Simulation summary

r2SCAN on r2SCAN+rVV10 geometries gives a surface N atom (bonded to 2 H and Si, and to Hf of the adsorbate; donating an H bond to N; level with the adsorbate-free surface's top heavy atom) beside intact adsorbed Hf(OEt)4 on β-Si3N4(0001) with 6.0 NH2 and 6.0 NH per nm² (coverage 0.67 per nm²) a ground-state partial charge on N from Bader analysis of -1.65 e and a Bader charge of N with the core hole (hole charge included) of -1.47 e. r2SCAN on r2SCAN+rVV10 geometries gives an N atom (in C7H13N2Zr; bonded to 2 C and Zr) of the adsorbed product of the step O-Zr(C5H5)(NMe2)2* + NH3 → O-Zr(C5H5)(NH2)(NMe2)* + HNMe2 (earlier: ZrCp(NMe2)3 binds at O-H and loses NMe2 as HNMe2) on α-cristobalite SiO2(101) surface with 4.9 single silanol groups per nm² (surface coverage 0.61 nm⁻²) (remark: the product may have lower forms) a ground-state partial charge on N from Bader analysis of -1.30 e, a Bader charge of N with the core hole (hole charge included) of -1.21 e and an extra electrons in the adsorbate's Bader volumes with the core hole relative to the ground state (overestimate of charge transfer) of 0.12. r2SCAN gives the B_Al–H_i center in AlN (charge state +1) a N Bader charge averaged over 3 atoms located 1.8 Å from the center of the defect of -2.33 e, a net atomic charge from Bader analysis for one N atom 1.9 Å from the center of the defect of -1.99 e, a net atomic charge from Bader analysis for one Al atom 2.9 Å from the center of the defect of 2.40 e, an Al Bader charge averaged over 5 atoms located 3.0 Å from the center of the defect of 2.40 e, a net atomic charge from Bader analysis for one N atom 3.0 Å from the center of the defect of -2.39 e and a net atomic charge from Bader analysis for one Al atom 3.1 Å from the center of the defect of 2.40 e. r2SCAN predicts that the Al_Ga–O_N center in GaN (charge +1, atom: N with 1 Al at 1.87 Å and 3 Ga at 1.96 to 1.97 Å, 1.9 Å from the defect) has a ground-state q_Bader(N) of -1.82 e and a change in N Bader charge relative to the perfect crystal of -0.21 e. r2SCAN on r2SCAN+rVV10 geometries predicts that an N atom (bonded to 3 F, and to Hf of the surface) of intact adsorbed NF3 on hydroxylated monoclinic HfO2(-111), with 2.3 terminal OH and 2.3 bridging OH per nm² (coverage 0.76 per nm²) (remark: at best metastable, as a reacted form is lower) has a ground-state partial charge on N from Bader analysis of 0.86 e. r2SCAN gives B on Ge's site next to N on Ge's site in diamond-cubic Ge (space group Fd-3m) (at the measured lattice, charge 0, atom: N with 3 Ge at 1.96 Å, part of the defect) a ground-state q_Bader(N) of -1.37 e. r2SCAN on r2SCAN+rVV10 geometries predicts that an N atom (in H3N2; bonded to H and N, and to 2 Mo of the surface) of the adsorbed product of the step N2H4 → NHNH2* + H* (N2H4 dissociates at a bond to H) on adsorbate-free Mo(110) (surface coverage 0.89 nm⁻²) (remark: the product may have lower forms) has a ground-state partial charge on N from Bader analysis of -0.92 e, a Bader charge of N with the core hole (hole charge included) of -0.93 e and an extra electrons in the adsorbate's Bader volumes with the core hole relative to the ground state (overestimate of charge transfer) of 0.58. r2SCAN gives the V_N defect in c-BN (charge +1, atom: N with 4 B at 1.52 to 1.59 Å, 2.5 Å from the defect) (remark: the vacancy's electrons may be shared out unevenly) a ground-state q_Bader(N) of -2.21 e and a change in N Bader charge relative to the perfect crystal of -0.02 e. r2SCAN on r2SCAN+rVV10 geometries predicts that an N atom (in C2H7N, which has no bond to the surface; bonded to H and 2 C) of reacted Sn(NMe2)4 (split into C6H20N3Sn (with H2 from the slab, with no bond to the surface) and C2H7N (with H from the slab, with no bond to the surface)) on TiN(111) covered by 2/3 ML O + 1/3 ML OH, both on the N sites that continue the bulk lattice (surface coverage 1.08 nm⁻²) (remark: an idealized termination; other products may be lower) has a ground-state partial charge on N from Bader analysis of -1.18 e. r2SCAN on r2SCAN+rVV10 geometries gives an N atom (in C9H24N3Zr; bonded to 2 C and Zr) of the adsorbed product of the step O-H* + Zr(NEtMe)4 → O-Zr(NEtMe)3* + HNEtMe on (-111)-oriented monoclinic ZrO2 after surface hydroxylation (4.5 × 10¹⁴ OH/cm² in bridging sites) (surface coverage 0.75 nm⁻²) (remark: the product may have lower forms) a ground-state partial charge on N from Bader analysis of -1.30 e, a Bader charge of N with the core hole (hole charge included) of -1.22 e and an extra electrons in the adsorbate's Bader volumes with the core hole relative to the ground state (overestimate of charge transfer) of 0.21.